Simulation summary

N in place of Ge at the interface of NiGe(010) on Ge(001), 1.55×10¹⁴ per cm² by r2SCAN (remark: another sort of site lies lower; an idealized interface; this method failed its lab check) → energy relative to the main interface site (in place of Ge, in the interior of Ge) 1.80 eV, energy relative to the main interface site (in place of Ge, in the seventh atomic layer of Ge) 1.76 eV, energy relative to the main interface site (in place of Ge, in the third atomic layer of Ge) 1.50 eV, energy relative to the main interface site (in place of Ge, in the first atomic layer of Ge) 0.35 eV, energy relative to the main interface site (in place of Ge, in the first atomic layer of NiGe) 0.00 eV, energy relative to the main interface site (in place of Ge, in the second atomic layer of NiGe) 0.78 eV